Calculated properties

RPBE on rescaled rev-vdW-DF2 geometries gives Cu in place of one Pt atom 1.0 Å below the Si-terminated PtSi(011) surface (axes b < a < c) (remark: the same calculation in rev-vdW-DF2 missed its lab check on pure metals) a substitution energy (Cu taken from solid Cu, Pt returned to solid Pt) of 1.50 eV and a segregation energy (from the like site 4.0 Å deep, negative if this site is favored) of 0.06 eV.

rev-vdW-DF2 gives the band of the scissor of SiH2 bonded to I and O (one mode per cell) at the reacting site after the step O-H* + SiH2I2 → O-SiH2I* + HI on (101)-oriented alpha-cristobalite SiO2 with 4.9 Q3 Si-OH surface sites per nm² (A_cell = 1.6 nm²) (remark: such values missed their lab check in r2SCAN+rVV10; the product may have lower forms) a harmonic wavenumber of 931 cm-1.

rev-vdW-DF2//r2SCAN+rVV10 predicts that the reaction Ru(dmbd)(CO)3 → Ru(dmbd)(CO)2* + CO* (dissociative adsorption; dmbd = 2,3-dimethylbutadiene) on bare TiN(100) (1.16 nm² cell) (remark: r2SCAN+rVV10 missed its lab check on barriers; a further reaction gives a lower product) has a reverse barrier of 0.17 eV.

DFT (PBEsol) gives the band of the bend of NH bonded to two Si (mixed with the wag of NH2 bonded to Si; the lower in wavenumber of 2 such; one mode per cell) at the reacting site after the step N-H* + MoCl5 → N-MoCl4* + HCl on β-Si3N4(0001) with surface densities of 6.0 nm⁻² for NH2 and 6.0 nm⁻² for NH (A_cell = 1.5 nm²) (remark: not checked against measurements; the product may have lower forms; less sure, as it couples to atoms that were held) an infrared intensity (per cell, field normal to the surface) of 2.1 km/mol.

LAK on r2SCAN geometries gives a Zn atom (with a share of the trapped electrons; neighbours O at 1.98, 1.98 and 2.01 Å; nearest metal In at 2.62 Å; 5.42 Å from the defect) at interstitial H (charge -1; as a hydroxyl; nearest metals In at 2.6 Å, In at 2.8 Å, In at 2.9 Å, Ga at 3.0 Å and In at 3.1 Å) in amorphous mixed oxide of indium, gallium and zinc in the atomic proportions 2:2:1 (remark: such values missed their lab check; a learned potential made the glass; the structure isn't a minimum in HSE06; metals trap two of the electrons, and in HSE06 such forms are almost never as stable as charge +1; includes a lasting rearrangement of the glass) a quadrupole coupling C_Q of ⁶⁷Zn of 7.4 MHz and a field-gradient asymmetry η of 0.78.

RPBE on r2SCAN geometries gives S replacing Ru at the coherent twin interface with (10-12) twin plane in hexagonal Ru (space group P63/mmc, no. 194) (remark: not checked against measurements; the reference site may not be converged; a lower structure may be missing) a segregation energy (on the tighter site in the fault plane, negative if bound) of -1.332 eV.

r2SCAN ΔSCF predicts that an O atom (neighbours Ga at 1.83 Å (which has 4 O), Zn at 1.91 Å (3 O), In at 2.14 Å (6 O)) in low-density amorphous InGaZnO4 (5.24 g/cm³) (undefected host, quenched structure no. 3) (remark: not checked against measurements; a learned potential made the glass) has a core-level O 1s binding-energy shift (relative to its element's mean in the defect-free film) of 0.11 eV.

RPBE gives near-interface regular Hf–O bond, a-HfO2 on a-SiO2 (2.1 Å into the amorphous HfO2 from interface 1, total charge 0, reaction: Hf-O + H2 → Hf-H + H-O) (remark: one path at one site in one model; not checked against measurements) an energy of the initial state relative to the neutral site alone and H2 in the gas of 0.73 eV, an energy of the transition state relative to the neutral site alone and H2 in the gas of 2.57 eV and an energy of the final state relative to the neutral site alone and H2 in the gas of 2.28 eV.

transition-state theory on ωB97M-V//r2SCAN+rVV10 gives the reaction O-H* + O-AlMeCl* → (O)2AlCl* + CH4 (later ligand exchange; following O-H* + AlMe2Cl → O-AlMeCl* + CH4; the grafted Al is bonded to one O and two OH of the surface) on hydroxylated α-Al2O3(0001) surface (15.3 bridging OH nm⁻²) (lateral cell area of 1.37 nm²) (remark: r2SCAN+rVV10 missed its lab check on barriers) a log10 of the rate constant of crossing the barrier in s⁻¹ (100 °C) of 4.6, a log10 of the rate constant of crossing the barrier in s⁻¹ (200 °C) of 6.3, a log10 of the rate constant of crossing the barrier in s⁻¹ (300 °C) of 7.4 and a log10 of the rate constant of crossing the barrier in s⁻¹ (400 °C) of 8.2.

r2SCAN+rVV10 gives MoOCl4 on 4H-polytype SiC(0001) whose top Si atoms each carry one OH (coverage 1.02 × 10¹⁴ cm⁻², molecular state) (remark: the gap nearly closes, so it's sensitive to the cell and method; an idealized termination) a deformation energy of the surface of 0.02 eV, a deformation energy of the adsorbate of 0.00 eV, an interaction energy of the deformed adsorbate and surface of -0.60 eV, a nonlocal dispersion term of the adsorption energy of -0.38 eV, a zero-point energy change on adsorption of 0.01 eV and a highest harmonic wavenumber of the adsorbate of 1058 cm-1.

ωB97M-V/SMD//B3LYP-D4 with 12 explicit outer waters predicts that [MoO2(C2H3O2)(C2H4O2)(OH)(H2O)](aq) (octahedral, singlet, ligand bound by 2 carboxyl O, protonated at carboxyl O; ligand, in any protonation state: acetate) has a total intrinsic atomic orbital charge on the outer waters of 0.07 e.

harmonic transition-state theory on RPBE//rev-vdW-DF2 gives RhH(PF3)* → Rh(PF3)* + H* on Al/Rh-terminated RhAl(110) a log10 of the forward rate constant in s⁻¹ (200 °C) of 11.0, a log10 of the forward rate constant in s⁻¹ (300 °C) of 11.4, a log10 of the forward rate constant in s⁻¹ (400 °C) of 11.7 and a log10 of the backward rate constant in s⁻¹ (300 °C, per site at unit coverages) of 12.8.